Calculated properties

Task: estimate the Boltzmann equation in the hybrid HSE06 result for O5Y2Zr in P2_1/c (temperature: 300, grain: 20).
Answer: mean relative phonon linewidth at 300 K (BTE, HSE06) 8.54 %

Task: estimate the Boltzmann equation in the hybrid HSE06 result for GeO6V2 in P-1 (temperature: 300).
Answer: mean relative phonon linewidth at 300 K (BTE, HSE06) 2.00 % and relative coherence contribution to the lattice thermal conductivity at 300 K (BTE, HSE06) 4.00 %

Task: estimate the Boltzmann equation in the hybrid HSE06+D3 result for C5N4 in I-43m (remark: relaxed again into space group R3c, with a volume 19% smaller than its try's).
Answer: mean relative phonon linewidth at 300 K (BTE, HSE06) 52.89 %

Q: What does Boltzmann equation in the hybrid HSE06 give for tetragonal chalcocite (Cu2S) (temperature: 300)?
A: The mean relative phonon linewidth at 300 K (BTE, HSE06) is 9.78 %.

Q: What does Boltzmann equation in the hybrid HSE06 give for NiO4S in Cmcm (temperature: 300)?
A: The mean relative phonon linewidth at 300 K (BTE, HSE06) is 1.56 % and the relative coherence contribution to the lattice thermal conductivity at 300 K (BTE, HSE06) is 3.07 %.

Q: What does Boltzmann equation in the hybrid HSE06 give for Mg6SeTe5 in C2/m?
A: The mean relative phonon linewidth at 300 K (BTE, HSE06) is 10.30 %.

Q: What does Boltzmann equation in the hybrid HSE06 give for O8P2TiV in C2/m (temperature: 300)?
A: The mean relative phonon linewidth at 300 K (BTE, HSE06) is 1.07 % and the relative coherence contribution to the lattice thermal conductivity at 300 K (BTE, HSE06) is 1.87 %.

Q: What does Boltzmann equation in the hybrid HSE06 give for InLaO in P4/nmm (temperature: 300)?
A: The mean relative phonon linewidth at 300 K (BTE, HSE06) is 11.05 %.

Task: estimate the Boltzmann equation in the hybrid HSE06 result for Tl2GeSe3 in P-1.
Answer: mean relative phonon linewidth at 300 K (BTE, HSE06) 26.90 %

Q: What does Boltzmann equation in the hybrid HSE06 give for MnO12Sb4 in P2 (temperature: 300)?
A: The mean relative phonon linewidth at 300 K (BTE, HSE06) is 1.74 % and the relative coherence contribution to the lattice thermal conductivity at 300 K (BTE, HSE06) is 4.92 %.

Task: estimate the Boltzmann equation in the hybrid HSE06 result for Mo2O3 in R-3c (temperature: 300).
Answer: mean relative phonon linewidth at 300 K (BTE, HSE06) 2.24 % and relative coherence contribution to the lattice thermal conductivity at 300 K (BTE, HSE06) 4.01 %

Q: What does Boltzmann equation in the hybrid HSE06 give for CsHoK2O8P2 in P-3m1?
A: The mean relative phonon linewidth at 300 K (BTE, HSE06) is 16.18 %.

Task: estimate the Boltzmann equation in the hybrid HSE06 result for GeLi2O4Pb in I-42m (temperature: 300).
Answer: mean relative phonon linewidth at 300 K (BTE, HSE06) 8.50 %

Task: estimate the Boltzmann equation in the hybrid HSE06 result for Sr3Nb4O12 in Im-3 (temperature: 300).
Answer: mean relative phonon linewidth at 300 K (BTE, HSE06) 2.46 %

Task: estimate the Boltzmann equation in the hybrid HSE06 result for F6MnSn in R-3 (temperature: 300).
Answer: mean relative phonon linewidth at 300 K (BTE, HSE06) 5.77 % and relative coherence contribution to the lattice thermal conductivity at 300 K (BTE, HSE06) 24.32 %

Task: estimate the Boltzmann equation in the hybrid HSE06 result for AgMn4Se8Zn in F-43m (temperature: 300).
Answer: mean relative phonon linewidth at 300 K (BTE, HSE06) 3.23 %

Task: estimate the Boltzmann equation in the hybrid HSE06 result for Ag2S3Si in Cmc2_1 (temperature: 300).
Answer: mean relative phonon linewidth at 300 K (BTE, HSE06) 9.17 %

Q: What does Boltzmann equation in the hybrid HSE06 give for Rb3Au3Sb2 in R-3m?
A: The mean relative phonon linewidth at 300 K (BTE, HSE06) is 22.85 %.

Q: What does Boltzmann equation in the hybrid HSE06 give for SrCd3O4 in Imm2 (temperature: 300)?
A: The mean relative phonon linewidth at 300 K (BTE, HSE06) is 9.38 %.

Task: estimate the Boltzmann equation in the hybrid HSE06 result for LiMnVO4 in P4122 (temperature: 300, grain: 50).
Answer: mean relative phonon linewidth at 300 K (BTE, HSE06) 6.78 % and relative coherence contribution to the lattice thermal conductivity at 300 K (BTE, HSE06) 37.18 %

Q: What does Boltzmann equation in the hybrid HSE06 give for Mn3O6Te in R-3 (temperature: 300)?
A: The mean relative phonon linewidth at 300 K (BTE, HSE06) is 3.44 % and the relative coherence contribution to the lattice thermal conductivity at 300 K (BTE, HSE06) is 15.34 %.

Task: estimate the Boltzmann equation in the hybrid HSE06 result for NiFe2O4 in P4122 (temperature: 300).
Answer: mean relative phonon linewidth at 300 K (BTE, HSE06) 1.42 % and relative coherence contribution to the lattice thermal conductivity at 300 K (BTE, HSE06) 2.81 %

Q: What does Boltzmann equation in the hybrid HSE06 give for BaCuTe2 in P21/c (temperature: 300, grain: 50)?
A: The mean relative phonon linewidth at 300 K (BTE, HSE06) is 22.20 %.

Task: estimate the Boltzmann equation in the hybrid HSE06 result for La2SeSn in I4_1/amd (temperature: 300, grain: 1).
Answer: mean relative phonon linewidth at 300 K (BTE, HSE06) 0.70 % and relative coherence contribution to the lattice thermal conductivity at 300 K (BTE, HSE06) 2.25 %

Task: estimate the Boltzmann equation in the hybrid HSE06 result for SSc4Te5 in C2/m (temperature: 300).
Answer: mean relative phonon linewidth at 300 K (BTE, HSE06) 4.65 % and relative coherence contribution to the lattice thermal conductivity at 300 K (BTE, HSE06) 11.01 %

Task: estimate the Boltzmann equation in the hybrid HSE06 result for HfO4V in P2/c (temperature: 300).
Answer: mean relative phonon linewidth at 300 K (BTE, HSE06) 1.97 % and relative coherence contribution to the lattice thermal conductivity at 300 K (BTE, HSE06) 5.53 %

Task: estimate the Boltzmann equation in the hybrid HSE06 result for AgBa2CoN2 in Pmmm (temperature: 300).
Answer: mean relative phonon linewidth at 300 K (BTE, HSE06) 3.62 % and relative coherence contribution to the lattice thermal conductivity at 300 K (BTE, HSE06) 2.88 %

Task: estimate the Boltzmann equation in the hybrid HSE06 result for AsCuGeTe in Pmn2_1 (temperature: 300).
Answer: mean relative phonon linewidth at 300 K (BTE, HSE06) 1.05 % and relative coherence contribution to the lattice thermal conductivity at 300 K (BTE, HSE06) 0.84 %

Q: What does Boltzmann equation in the hybrid HSE06 give for F3LiV in R3c (temperature: 300)?
A: The mean relative phonon linewidth at 300 K (BTE, HSE06) is 4.44 % and the relative coherence contribution to the lattice thermal conductivity at 300 K (BTE, HSE06) is 19.59 %.

Q: What does Boltzmann equation in the hybrid HSE06 give for GdAsTe in Pnma (temperature: 300)?
A: The mean relative phonon linewidth at 300 K (BTE, HSE06) is 0.81 % and the relative coherence contribution to the lattice thermal conductivity at 300 K (BTE, HSE06) is 1.95 %.

Task: estimate the Boltzmann equation in the hybrid HSE06 result for monoclinic O3Sm2.
Answer: mean relative phonon linewidth at 300 K (BTE, HSE06) 8.54 %

Task: estimate the Boltzmann equation in the hybrid HSE06 result for GdKS2 in R-3m (temperature: 300).
Answer: mean relative phonon linewidth at 300 K (BTE, HSE06) 1.92 %